Computed values

adsorbate-free GaN(10-10), ordered monolayer of the thiol C12H23F3S (R-SH → RS* + H*, R = 12,12,12-trifluorododecyl, H* on a surface anion) by r²SCAN+rVV10 on rev-vdW-DF2 geometries (remark: not checked against measurements; a small difference, which magnifies errors) → differential reaction energy per molecule from 2.43 to 3.04 molecules/nm² (negative = favorable) -4.3 eV, differential reaction energy per molecule from 3.04 to 4.06 molecules/nm² (negative = favorable) -3.8 eV
bare Al(111), ordered monolayer of the thiol C8H18S (R-SH → RS* + ½ H2, R = octyl) by optB88-vdW on rev-vdW-DF2 geometries (remark: not checked against measurements; a thicker slab binds a little more weakly; a small difference, which magnifies errors) → differential reaction energy per molecule from 3.63 to 4.15 molecules/nm² (negative = favorable) -1.7 eV, differential reaction energy per molecule from 4.15 to 4.84 molecules/nm² (negative = favorable) -1.9 eV
clean rutile TiO2(110), ordered monolayer of the carboxylic acid C7HF5O2 (R-COOH → RCOO* + H*, R = pentafluorophenyl, H* on a surface anion) by BEEF-vdW on rev-vdW-DF2 geometries (remark: not checked against measurements; sensitive to the slab's thickness; a small difference, which magnifies errors) → differential reaction energy per molecule from 2.09 to 2.61 molecules/nm² (negative = favorable) -1.6 eV, differential reaction energy per molecule from 2.61 to 3.49 molecules/nm² (negative = favorable) -1.3 eV
uncovered β-Mo2N (001) surface, ordered monolayer of the amine C4H11N (R-NH2 → RNH2*, R = butyl) by optB88-vdW on rev-vdW-DF2 geometries (remark: not checked against measurements; r2SCAN+rVV10's magnetism here may be an artefact; the uncoated surface has a lower, rebuilt form; a small difference, which magnifies errors) → differential reaction energy per molecule from 3.69 to 5.54 molecules/nm² (negative = favorable) -1.3 eV
bare Cu(110), ordered monolayer of the carboxylic acid C13H26O2 (R-COOH → RCOO* + ½ H2, R = dodecyl) by rev-vdW-DF2 (remark: not checked against measurements; a thicker slab binds a little more weakly; a small difference, which magnifies errors) → differential reaction energy per molecule from 3.72 to 4.46 molecules/nm² (negative = favorable) -2.2 eV, differential reaction energy per molecule from 4.46 to 5.58 molecules/nm² (negative = favorable) -1.8 eV
bare (111)-oriented palladium surface, ordered monolayer of the amine C6H7N (R-NH2 → RNH2*, R = phenyl) by rev-vdW-DF2 (remark: not checked against measurements; r2SCAN+rVV10's magnetism here may be an artefact; a small difference, which magnifies errors; at one density or more, not every molecule is bonded to the surface; at one density or more, without spin, though the layer may be magnetic) → differential reaction energy per molecule from 4.36 to 5.09 molecules/nm² (negative = favorable) -0.3 eV
bare (0001)-oriented cobalt surface, ordered monolayer of the phosphonic acid C12H11O3P (R-PO(OH)2 → RPO3H* + ½ H2, R = biphenyl-4-yl) by r²SCAN+rVV10 on rev-vdW-DF2 geometries (remark: not checked against measurements; a small difference, which magnifies errors) → differential reaction energy per molecule from 3.17 to 3.81 molecules/nm² (negative = favorable) -1.8 eV, differential reaction energy per molecule from 3.81 to 4.76 molecules/nm² (negative = favorable) -2.3 eV
bare (111)-oriented nickel surface, ordered monolayer of the carboxylic acid C7H5F9O2 (R-COOH → RCOO* + ½ H2, R = 1H,1H,2H,2H-perfluorohexyl) by optB88-vdW on rev-vdW-DF2 geometries (remark: not checked against measurements; a small difference, which magnifies errors) → differential reaction energy per molecule from 2.40 to 2.75 molecules/nm² (negative = favorable) -0.8 eV, differential reaction energy per molecule from 2.75 to 3.21 molecules/nm² (negative = favorable) -2.1 eV
fully OH-capped 4H-SiC(0001) surface, one OH per topmost Si, ordered monolayer of the aminosilane C16H37NSi (O-H* + R-SiMe2(NMe2) → O-SiMe2R* + HNMe2, R = dodecyl) by BEEF-vdW on rev-vdW-DF2 geometries (remark: not checked against measurements; on the hexagonally stacked one of this polytype's two terraces; a small difference, which magnifies errors; at one density or more, the reference surface relaxed to a lower form) → differential reaction energy per molecule from 2.44 to 3.05 molecules/nm² (negative = favorable) -0.6 eV
bare (111)-oriented silver surface, ordered monolayer of the sulfonic acid C8H18O3S (R-SO3H → RSO3* + ½ H2, R = octyl) by BEEF-vdW on rev-vdW-DF2 geometries (remark: not checked against measurements; a small difference, which magnifies errors) → differential reaction energy per molecule from 3.47 to 3.97 molecules/nm² (negative = favorable) -1.5 eV, differential reaction energy per molecule from 3.97 to 4.63 molecules/nm² (negative = favorable) -0.4 eV
bare tetragonal SrTiO3(001), TiO2-ended, ordered monolayer of the alcohol C12H26O (R-OH → RO* + H*, R = dodecyl, H* on a surface anion) by rev-vdW-DF2 (remark: not checked against measurements; a small difference, which magnifies errors; at one density or more, protons moved, so the layer isn't quite the equation's product) → differential reaction energy per molecule from 3.30 to 4.95 molecules/nm² (negative = favorable) -2.0 eV
bare θ-TaN(0001), ending in Ta, ordered monolayer of the amine C12H27N (R-NH2 → RNH2*, R = dodecyl) by rev-vdW-DF2 (remark: not checked against measurements; the uncoated surface has a lower, rebuilt form; a small difference, which magnifies errors) → differential reaction energy per molecule from 3.84 to 4.48 molecules/nm² (negative = favorable) -1.8 eV, differential reaction energy per molecule from 4.48 to 5.38 molecules/nm² (negative = favorable) -1.3 eV
bare (110)-oriented tantalum surface, ordered monolayer of the sulfonic acid C4H10O3S (R-SO3H → RSO3* + ½ H2, R = butyl) by r²SCAN+rVV10 on rev-vdW-DF2 geometries (remark: not checked against measurements; a small difference, which magnifies errors) → differential reaction energy per molecule from 3.72 to 4.35 molecules/nm² (negative = favorable) -2.7 eV, differential reaction energy per molecule from 4.35 to 5.21 molecules/nm² (negative = favorable) -2.6 eV
pristine m-HfO2(-111), ordered monolayer of the carboxylic acid C7H5F9O2 (R-COOH → RCOO* + H*, R = 1H,1H,2H,2H-perfluorohexyl, H* on a surface anion) by rev-vdW-DF2 (remark: not checked against measurements; a small difference, which magnifies errors) → differential reaction energy per molecule from 2.29 to 3.44 molecules/nm² (negative = favorable) -2.0 eV
pristine α-Al2O3(1-102), ordered monolayer of the sulfonic acid C10H5F17O3S (R-SO3H → RSO3* + H*, R = 1H,1H,2H,2H-perfluorodecyl, H* on a surface anion) by BEEF-vdW on rev-vdW-DF2 geometries (remark: not checked against measurements; a small difference, which magnifies errors) → differential reaction energy per molecule from 2.05 to 2.74 molecules/nm² (negative = favorable) -4.0 eV, differential reaction energy per molecule from 2.74 to 3.08 molecules/nm² (negative = favorable) -4.1 eV
bare (111)-oriented iridium surface, ordered monolayer of the sulfonic acid C8H18O3S (R-SO3H → RSO3* + ½ H2, R = octyl) by rev-vdW-DF2 (remark: not checked against measurements; a thicker slab probably binds a little more strongly; a small difference, which magnifies errors) → differential reaction energy per molecule from 3.93 to 4.49 molecules/nm² (negative = favorable) -1.3 eV, differential reaction energy per molecule from 4.49 to 5.24 molecules/nm² (negative = favorable) -0.6 eV
bare NiAl(110), ordered monolayer of the phosphonic acid C10H6F17O3P (R-PO(OH)2 → RPO3H* + ½ H2, R = 1H,1H,2H,2H-perfluorodecyl) by rev-vdW-DF2 (remark: not checked against measurements; a small difference, which magnifies errors) → differential reaction energy per molecule from 2.47 to 2.89 molecules/nm² (negative = favorable) -3.1 eV, differential reaction energy per molecule from 2.89 to 3.46 molecules/nm² (negative = favorable) -2.7 eV
adsorbate-free RuAl(110), ordered monolayer of the thiol C12H10S (R-SH → RS* + ½ H2, R = biphenyl-4-yl) by BEEF-vdW on rev-vdW-DF2 geometries (remark: not checked against measurements; r2SCAN+rVV10's magnetism here may be an artefact; a small difference, which magnifies errors; at one density or more, a ring has leant over, and binds through its carbons) → differential reaction energy per molecule from 3.19 to 3.99 molecules/nm² (negative = favorable) -2.4 eV
bare Nb(110), ordered monolayer of the thiol C12H26S (R-SH → RS* + ½ H2, R = dodecyl) by BEEF-vdW on rev-vdW-DF2 geometries (remark: not checked against measurements; a small difference, which magnifies errors) → differential reaction energy per molecule from 3.72 to 4.34 molecules/nm² (negative = favorable) -3.1 eV, differential reaction energy per molecule from 4.34 to 5.21 molecules/nm² (negative = favorable) -1.6 eV